Simulation summary

Calculations on NaBiSe2 (space group R-3m) with an optimally tuned hybrid (PBE-based) yield a tuned share of exact exchange at short range of 24.6 % and a spread of the Wannier function that it's tuned on of 3.62 Å².
Calculations on LuRuAl (space group Cmcm) with DFT-r2SCAN yield a magnetic moment of 0.00 μB/atom.